Computed values

lone Ni atom adsorbed on Cu(110) with both in-plane lattice constants expanded by 1.5% by transition-state theory on RPBE with r²SCAN+rVV10's prefactor (remark: not checked against measurements; the adatom is metastable, as it's lower once it enters or rearranges the surface) → rate per path of hopping in the easiest direction (25 °C) 2.3e+07 s⁻¹, rate per path of hopping in the easiest direction (100 °C) 2.4e+08 s⁻¹, rate per path of hopping in the easiest direction (250 °C) 3.4e+09 s⁻¹, rate per path of hopping in the easiest direction (400 °C) 1.5e+10 s⁻¹